Formula & Case & Method & Remark & Result \\
\hline
α-cristobalite SiO2(101) surface with 4.9 single silanol groups per nm² & C atom (in C9H23HfN2O; bonded to 2 H, N and C; one of 2 alike) of the adsorbed product of the step O-Hf(NEtMe)3* + iPrOH → O-Hf(NEtMe)2(OiPr)* + HNEtMe (earlier: Hf(NEtMe)4 binds at O-H and loses NEtMe as HNEtMe), θ = 0.61 nm⁻² & PBEsol ΔSCF on r2SCAN+rVV10 geometries & not checked against measurements; the product may have lower forms & EB(C 1s) − EB(C 1s of C bonded to 2 H, N and C in gas-phase Hf(NEtMe)4) -0.27 eV \\
Mo(110) with 8.0 F per nm² on its terrace & etch step *MoO2F + *F → MoO2F2(g) (the Mo is an adatom, and takes F from the terrace), 1.12 nm² cell & r2SCAN+rVV10 & not checked against measurements; the products lie above the transition state; the saddle covers only part of the step; the saddle may be that of another motion & forward barrier measured from an intermediate 0.63 eV; overall barrier including desorption (largest rise from any state to a later one) 4.29 eV \\
GaN (gallium(III) nitride) & Al_Ga, neutral, defect concentration 1 × 10²⁰ cm⁻³ & HSE06 (partly with r2SCAN force constants) + T-matrix and Boltzmann transport & the same calculation in r2SCAN missed its lab check & mean phonon relaxation rate due to defect scattering at 1 THz 0.017 ns⁻¹; mean phonon relaxation rate due to defect scattering at 1.5 THz 0.085 ns⁻¹; mean phonon relaxation rate due to defect scattering at 2 THz 0.27 ns⁻¹; mean phonon relaxation rate due to defect scattering at 3 THz 1.4 ns⁻¹; mean phonon relaxation rate due to defect scattering at 4 THz 4.9 ns⁻¹; mean phonon relaxation rate due to defect scattering at 6 THz 38 ns⁻¹ \\
gas-phase dissociative electron attachment e⁻ + Ti(NMe2)(OH)2 → Ti(NMe2)(OH) + OH⁻ & - & ωB97M-V//ωB97X-D3(BJ) & not checked against measurements & thermodynamic threshold (T = 0 K) 3.56 eV \\
non-crystalline In–Ga–Zn oxide with [In]:[Ga]:[Zn] = 3:1:2 & Ga atom (bonded to 4 O; 3.80 Å from the defect) at an O vacancy holding two H (charge 0; as two H on metals; the missing O was bonded to 1 In, 1 Ga and 2 Zn; nearest metals Zn at 1.9 Å, Ga at 1.9 Å, Zn at 2.2 Å, In at 2.8 Å and Ga at 3.4 Å) & LAK on r2SCAN geometries & such values missed their lab check; a learned potential made the glass & ⁷¹Ga quadrupolar coupling constant C_Q 11.2 MHz \\
the gas-phase dissociation SiCl3(StBu)⁻ (in loosely held pieces) → SiCl2(StBu) + Cl⁻ & - & ωB97M-V//ωB97X-D3(BJ) & not checked against measurements & fragmentation energy at 0 K 2.20 eV \\
Si-terminated fluorite CoSi2(111) / C54 TiSi2(001) junction & lowermost crystal listed first, lattice-matched at 7:4 surface cells with up to 2.3% strain, close-packed rows rotated in plane by 10° from the preceding crystal's, axes a, b, c in order of increasing length & DFT-r2SCAN & an idealized interface & net Bader charge on the lower CoSi2 per unit interface area -2.9 e/nm²; net Bader charge per area of the upper TiSi2 2.9 e/nm² \\
gaseous SbI3 & name: antimony triiodide & ωB97M-V//ωB97X-D3(BJ) & - & antimony 5p content of the orbital containing the added electron in the relaxed negative ion 68 %; iodine 5p content of the orbital containing the added electron in the relaxed negative ion 30 %; r.m.s. radius of the attached electron's orbital in the geometry-optimised anion 2.3 angstrom \\